Computed values

At the r2SCAN+rVV10 level, a neutral In antisite on the Ni site (In_Ni) (site 1 of 2) in InNi6Sb in #187 (24-atom cell) shows a N(E) within ~0.4 eV of EF of 0.679 states/eV per atom.
At the DFT-PBEsol level, a (001)-oriented surface of ScAsSe in #62 (18.1 Å film) shows a surface energy γ of 0.81 J/m2.